* (100)-oriented O'3-sodium nickel oxide surface (space group C2/m, #12), 10.0 Å thick film: DFT (r2SCAN) mean distance to the nearest neighbour 1.974 Å, distance between the film's outermost nuclei 9.402 Å, shortest distance between two atoms 1.843 Å
* (001)-oriented Fe6CoPd5 surface (space group Immm, #71), 11.2 Å thick film: DFT-PBEsol mean distance to the nearest neighbour 2.512 Å, distance between the film's outermost nuclei 9.441 Å, shortest distance between two atoms 2.383 Å
* ScAuAg, (110)-oriented slab, approx. thickness 7 Å, Cu instead of the outermost Ag: DFT-PBEsol mean distance to the nearest neighbour 2.744 Å, height between the outermost atoms 4.944 Å, distance from a replaced site to the nearest atom of the rest of the film 2.664 Å
* hcp Ni (space group P63/mmc), (10-11) surface, 9.4 Å film: DFT-PBEsol mean distance to the nearest neighbour 2.417 Å, distance between the film's outermost nuclei 7.692 Å, shortest distance between two atoms 2.398 Å